First-principles data

gamma′-TaCo<sub>3</sub>; GGA-PBEsol; electronic density of states near the Fermi level (within about 0.2 eV) 0.968 states/eV per atom; mean Fermi velocity ⟨v<sub>F</sub>⟩ 2.585 10⁵ m/s
In<sub>2</sub>AgSn (P4/mmm), (110) surface, 4.7 Å thick layer; GGA-PBE; electronic density of states near the Fermi level (within about 0.2 eV) 0.598 states/eV per atom
ordered PtGe<sub>0.5</sub>Si<sub>0.5</sub> (Pmn2<sub>1</sub>), (100) surface, 7.3 Å thick layer; r2SCAN meta-GGA; electronic density of states near the Fermi level (within about 0.2 eV) 0.405 states/eV per atom
ScAg<sub>2</sub>, (100) surface slab, thickness ≈ 7 Å, Hg substituted for the outermost Ag; GGA-PBE; electronic density of states near the Fermi level (within about 0.2 eV) 0.770 states/eV per atom
Nb<sub>2</sub>VCN<sub>2</sub> (I4/mmm), (001) surface, 13.4 Å thick layer; GGA-PBE; electronic density of states near the Fermi level (within about 0.2 eV) 0.557 states/eV per atom
MnTiS<sub>2</sub>Br<sub>2</sub> (Pmm2), 2D form, 1 layer thick; DFT-LDA; electronic density of states near the Fermi level (within about 0.2 eV) 0.509 states/eV per atom; degree of spin polarisation around E<sub>F</sub> 35.56 %; largest atomic spin magnetic moment 4.190 μ_B
CsCl-type cobalt monoaluminide, (110) surface, 5.9 Å thick layer; WC; electronic density of states near the Fermi level (within about 0.2 eV) 0.809 states/eV per atom
Mg<sub>3</sub>Au, (0001) surface slab, thickness: approx. 8 Å; GGA-PBE; electronic density of states near the Fermi level (within about 0.2 eV) 0.420 states/eV per atom
delta-tungsten mononitride (P-6m2), (11-20) surface, 9.9 Å thick layer; PBE+rVV10L; electronic density of states near the Fermi level (within about 0.2 eV) 0.456 states/eV per atom
AuCu3Sn4 (C2/m), (010) surface, 10.5 Å film; WC; electronic density of states near the Fermi level (within about 0.2 eV) 0.355 states/eV per atom
W5Mo2 (Fmmm), (100) surface, 7.9 Å film; GGA-PBEsol; electronic density of states near the Fermi level (within about 0.2 eV) 0.954 states/eV per atom
Pd, (311) film, about 10 Å thick; GGA-PBEsol; electronic density of states near the Fermi level (within about 0.2 eV) 2.134 states/eV per atom